Task: estimate the HSE06 result for Li3AgLu4Te8 (space group P-3m1).
Answer: density 6.904 g/cm³, mean distance to the nearest neighbour 3.023 Å, lattice constant a 8.518 Å, lattice constant c 7.079 Å, mean distance from Li to its 6 nearest neighbours 3.019 Å and mean distance from Ag to its 6 nearest neighbours 3.041 Å

Q: What does PBEsol give for Ni6Ag2CoCu3Sn4 (space group Cm)?
A: The density is 9.851 g/cm³, the mean distance to the nearest neighbour is 2.585 Å, the lattice constant a is 9.487 Å, the lattice constant b is 8.604 Å, the lattice constant c is 7.124 Å and the β of the conventional cell is 131.5 °.

Task: estimate the HSE06 result for BeZnHg3Te5 (space group P1).
Answer: density 7.059 g/cm³, mean distance to the nearest neighbour 2.607 Å, lattice constant a 6.292 Å, lattice constant b 7.655 Å, lattice constant c 7.711 Å and mean distance from Zn to its 4 nearest neighbours 2.671 Å

Task: estimate the PBEsol result for ordered Zn0.5Hg0.5Se0.125S0.125Te0.75 (space group Cm).
Answer: density 6.880 g/cm³, mean distance to the nearest neighbour 2.582 Å, lattice constant a 28.55 Å, lattice constant b 4.363 Å, lattice constant c 7.549 Å and β of the conventional cell 95.01 °

Q: What does r2SCAN give for AgAsO2 (space group C2)?
A: The density is 5.359 g/cm³, the mean distance to the nearest neighbour is 1.889 Å, the lattice constant a is 9.360 Å, the lattice constant b is 4.503 Å, the lattice constant c is 6.751 Å and the β of the conventional cell is 110.7 °.

Task: estimate the r²SCAN+D3(BJ) result for Sc5Bi3O4S8 (space group Imm2).
Answer: density 5.172 g/cm³, mean distance to the nearest neighbour 2.345 Å, lattice constant a 5.287 Å, lattice constant b 5.334 Å, lattice constant c 26.69 Å and mean distance from Bi to its 4 nearest neighbours 2.436 Å

Q: What does r2SCAN give for CoNi3Cu4 (space group Fmm2)?
A: The density is 9.154 g/cm³, the mean distance to the nearest neighbour is 2.438 Å, the lattice constant a is 4.917 Å, the lattice constant b is 8.213 Å, the lattice constant c is 8.790 Å and the mean distance from Ni to its 12 nearest neighbours is 2.504 Å.

Q: What does r2SCAN give for ordered HgSn0.5Ge0.5AsP (space group C2)?
A: The density is 6.576 g/cm³, the mean distance to the nearest neighbour is 2.455 Å, the lattice constant a is 8.366 Å, the lattice constant b is 11.54 Å, the lattice constant c is 5.906 Å and the β of the conventional cell is 134.6 °.

Q: What does rev-vdW-DF2 give for As2SO2 (space group C2)?
A: The density is 3.710 g/cm³, the mean distance to the nearest neighbour is 1.927 Å, the lattice constant a is 10.21 Å, the lattice constant c is 4.921 Å, the β of the conventional cell is 118.1 ° and the mean distance from O to its 2 nearest neighbours is 1.841 Å.

Q: What does r2SCAN give for MgZn2CoF8 (space group P-1)?
A: The density is 4.453 g/cm³, the mean distance to the nearest neighbour is 1.996 Å, the lattice constant a is 4.673 Å, the lattice constant b is 5.619 Å, the lattice constant c is 5.623 Å and the mean distance from Mg to its 6 nearest neighbours is 1.989 Å.

Q: What does r2SCAN give for Pt12SiGe3 (space group Cm)?
A: The density is 17.56 g/cm³, the mean distance to the nearest neighbour is 2.443 Å, the lattice constant a is 7.918 Å, the lattice constant b is 7.882 Å, the lattice constant c is 7.844 Å and the β of the conventional cell is 92.23 °.

Q: What does PBEsol give for Li2PbGeS2Se2 (space group P2)?
A: The density is 4.913 g/cm³, the mean distance to the nearest neighbour is 2.422 Å, the lattice constant a is 6.697 Å, the lattice constant b is 6.701 Å, the lattice constant c is 7.769 Å and the β of the conventional cell is 90.06 °.

Task: estimate the r2SCAN result for FeCoNi3 (space group Cm).
Answer: density 8.916 g/cm³, mean distance to the nearest neighbour 2.443 Å, lattice constant a 7.771 Å, lattice constant b 3.526 Å, lattice constant c 5.493 Å and β of the conventional cell 134.0 °

Task: estimate the r2SCAN result for NiSbO4 (space group I41md).
Answer: density 6.445 g/cm³, mean distance to the nearest neighbour 1.931 Å, lattice constant a 6.480 Å, lattice constant c 6.000 Å and mean distance from Sb to its 6 nearest neighbours 1.982 Å

Task: estimate the r2SCAN result for IrAgAuZn6 (space group Cm).
Answer: density 11.28 g/cm³, mean distance to the nearest neighbour 2.629 Å, lattice constant a 8.980 Å, lattice constant b 3.882 Å, lattice constant c 8.156 Å and β of the conventional cell 113.0 °

Q: What does PBEsol give for UPtIn (space group P-62m)?
A: The density is 14.49 g/cm³, the mean distance to the nearest neighbour is 2.836 Å, the lattice constant a is 7.257 Å, the lattice constant c is 4.130 Å and the mean distance from Pt to its 9 nearest neighbours is 2.898 Å.
In the lab, UPtIn (P-62m) shows a = 7.405 Å (Fe2P type).

Q: What does PBEsol give for ordered Ba0.5Sr0.5Al2O4 (space group P1)?
A: The density is 3.827 g/cm³, the mean distance to the nearest neighbour is 1.874 Å, the lattice constant a is 5.135 Å, the lattice constant b is 5.164 Å, the lattice constant c is 8.648 Å and the mean distance from Sr to its 5 nearest neighbours is 2.602 Å.

Q: What does r2SCAN give for MoPd7Rh (space group Fmm2)?
A: The density is 11.80 g/cm³, the mean distance to the nearest neighbour is 2.664 Å, the lattice constant a is 3.859 Å, the lattice constant b is 11.76 Å, the lattice constant c is 11.72 Å and the mean distance from Pd to its 12 nearest neighbours is 2.763 Å.

Task: estimate the HSE06 result for ordered LiGaSTe0.25Se0.75 (space group P1).
Answer: density 3.707 g/cm³, mean distance to the nearest neighbour 2.370 Å, lattice constant a 6.702 Å, lattice constant b 6.758 Å, lattice constant c 8.189 Å and mean distance from Te to its 4 nearest neighbours 2.644 Å

Task: estimate the HSE06 result for MgS (magnesium monosulfide) (space group P42/mnm).
Answer: density 1.980 g/cm³, mean distance to the nearest neighbour 2.431 Å, lattice constant a 6.829 Å, lattice constant c 4.054 Å and mean distance from S to its 4 nearest neighbours 2.449 Å
Experimentally, MgS (Fm-3m) has a density of 2.66 g/cm³ (calculated from X-ray cell).

Task: estimate the r2SCAN result for ordered HfTa1.5Nb0.5WSi2 (space group Pm).
Answer: density 12.62 g/cm³, mean distance to the nearest neighbour 2.600 Å, lattice constant a 6.179 Å, lattice constant b 5.067 Å, lattice constant c 6.191 Å and β of the conventional cell 90.10 °

Q: What does HSE06 give for SrZnO2 (strontium zincate) (space group P3121)?
A: The density is 5.035 g/cm³, the mean distance to the nearest neighbour is 2.058 Å, the lattice constant a is 5.686 Å, the lattice constant c is 6.537 Å and the mean distance from Sr to its 4 nearest neighbours is 2.479 Å.

Q: What does r2SCAN give for TaNbVW9 (space group Imm2)?
A: The density is 17.16 g/cm³, the mean distance to the nearest neighbour is 2.724 Å, the lattice constant a is 4.488 Å, the lattice constant b is 6.347 Å, the lattice constant c is 13.45 Å and the mean distance from V to its 8 nearest neighbours is 2.723 Å.

Q: What does r2SCAN give for ordered IrRhZnAl0.5In0.5 (space group P-42m)?
A: The density is 12.61 g/cm³, the mean distance to the nearest neighbour is 2.610 Å, the lattice constant a is 6.104 Å, the lattice constant c is 6.100 Å, the mean distance from Al to its 8 nearest neighbours is 2.618 Å and the mean distance from In to its 8 nearest neighbours is 2.679 Å.

Q: What does r2SCAN give for CuAgGe2P2S2 (space group Pm)?
A: The density is 4.564 g/cm³, the mean distance to the nearest neighbour is 2.249 Å, the mean distance from Cu to its 4 nearest neighbours is 2.296 Å and the mean distance from Ag to its 4 nearest neighbours is 2.444 Å.

Q: What does r²SCAN+D3(BJ) give for As3Se4 (space group C2/m)?
A: The density is 5.450 g/cm³, the mean distance to the nearest neighbour is 2.540 Å and the mean distance from Se to its 3 nearest neighbours is 2.663 Å.

Q: What does r2SCAN give for Cs3TlK4S4 (space group Pm)?
A: The density is 3.604 g/cm³, the mean distance to the nearest neighbour is 3.129 Å, the lattice constant a is 8.132 Å, the lattice constant b is 5.239 Å, the lattice constant c is 9.616 Å and the β of the conventional cell is 93.09 °.

Task: estimate the r2SCAN result for ordered Cd0.125Hg0.125Zn0.75Te0.375Se0.625 (space group Cm).
Answer: density 5.825 g/cm³, mean distance to the nearest neighbour 2.534 Å, lattice constant a 28.73 Å, lattice constant b 4.199 Å, lattice constant c 7.240 Å and β of the conventional cell 104.6 °

Task: estimate the HSE06 result for Ag3PSe4 (space group I-42m).
Answer: density 5.466 g/cm³, mean distance to the nearest neighbour 2.393 Å, lattice constant a 5.978 Å, lattice constant c 11.40 Å and mean distance from Ag to its 4 nearest neighbours 2.675 Å

Q: What does PBEsol give for LiAgIn4Se6I2 (space group P1)?
A: The density is 5.188 g/cm³, the mean distance to the nearest neighbour is 2.592 Å, the lattice constant a is 7.212 Å, the lattice constant b is 8.251 Å, the lattice constant c is 8.483 Å and the mean distance from Ag to its 4 nearest neighbours is 2.649 Å.

Q: What does r²SCAN+D3(BJ) give for U2S3OCl4 (space group R3m)?
A: The density is 4.687 g/cm³, the mean distance to the nearest neighbour is 2.414 Å, the lattice constant a is 4.973 Å, the lattice constant c is 36.23 Å, the mean distance from O to its nearest neighbour is 1.750 Å and the mean distance from S to its nearest neighbour is 2.269 Å.

Task: estimate the r2SCAN result for ordered Hf1.5Zr1.5PAs (space group Cm).
Answer: density 8.549 g/cm³, mean distance to the nearest neighbour 2.585 Å, lattice constant a 12.21 Å, lattice constant b 3.590 Å, lattice constant c 9.047 Å and β of the conventional cell 90.03 °